DFT results

Compound	System	Theory	Remark	E_surf (mean of both faces, relative to the crystal and free H2O at 0 K) [J/m^2]	Reaction energy per H2O taken up by the bare film (negative if exothermic) [eV]
unsupported 10-cation-layer (110) film of zinc-blende ZnO (space group F-43m)	3 H2O adsorbed per side per 58 Å², (2×2) surface unit cell, indices of the 4.5 × 4.5 × 4.5 Å bulk cell	PBEsol on r²SCAN+rVV10 geometries	the same calculation in r2SCAN+rVV10 missed its lab check	0.05	-1.200